Calculated properties

Crystal & Space group & Method & Result \\
\hline
monoclinic HgAl2Te4 & #7 & DD-r2SCANH with spin-orbit coupling & excess of the least direct gap over the band gap by DD-r2SCANH 0.10 eV \\
tetragonal TiZn3Si & #129 & r2SCAN meta-GGA & shear modulus 27 GPa; Young's modulus 76 GPa \\